Simulation summary

HSE06 gives Ac$_4$N$_2$SeO$_2$ in #12 (remark: doubtful: it includes the strain energy of another functional's geometry) a mixing enthalpy with respect to C2/m Ac$_4$N$_2$O$_3$ and C2/m Ac$_4$N$_2$Se$_3$ of 66.04 meV/atom. HSE06 gives Ac4N2Se2O in Cm (remark: doubtful: it includes the strain energy of another functional's geometry) a mixing enthalpy with respect to C2/m Ac$_4$N$_2$O$_3$ and C2/m Ac$_4$N$_2$Se$_3$ of -6.302 meV/atom.